rVV10 predicts that Sb2SSeTe (P21/m) (remark: without LO-TO splitting) has a highest optical phonon frequency at Γ of 239 cm-1.
LAK predicts that MgPt2In (I4/mmm) (+3% biaxial strain in the (001) plane) has a mean density of states in a window of roughly ±0.2 eV centred on EF of 0.422 states/eV per atom and an average band velocity magnitude at EF of 7.237 10⁵ m/s.
DFT-LDA gives Ni4RhFe (Amm2, #38) a calculated band gap Eg of 0.0 eV.
PBEsol+SOC predicts that VAu (P4/mmm) has a mean density of states in a window of roughly ±0.4 eV centred on EF of 1.226 states/eV per atom.